{"compound": "GaAs(110) (clean surface)", "system": "surface Ga atom (bonded to 3 As, and to O of the adsorbate; 0.4 Å below the adsorbate-free surface's top heavy atom) beside intact adsorbed acetylacetone (enol), 0.74 nm⁻² coverage", "method": "r²SCAN+rVV10", "shortest Ga–As bond length [Å]": 2.44, "maximum bond distance r_max(Ga–As) [Å]": 2.45, "Ga–O bond length to the adsorbate [Å]": 2.04}